Calculated properties

Within PET-OMAD-S (machine-learned potential), tetragonal AgInSe$_2$ (P4/nmm, no. 129) ((001)-plane biaxial strain: +3%) is found to have an E$_{strained}$ − E$_{unstrained}$ of 11.90 meV/atom and a mean biaxial stress (tension positive) of 2.783 GPa.